{"compound": "LiGaAl2As2Se2", "space_group": "#115", "system": "carriers: holes", "method": "PBEsol, with HSE06's band energies", "μh (best axis, full matrix elements) [cm²/Vs]": 100, "hole mobility perpendicular to the c axis in a tetragonal, trigonal or hexagonal crystal [cm²/Vs]": 100, "hole mobility μh along the tetragonal, trigonal or hexagonal c axis [cm²/Vs]": 37, "hole weighted mobility μw (mobility × DOS mass^(3/2)) [cm²/Vs]": 42, "hole momentum relaxation time [fs]": 33, "absolute value of the Seebeck coefficient S at p = 10¹⁸ cm⁻³ (p-type, same model) [μV/K]": 400}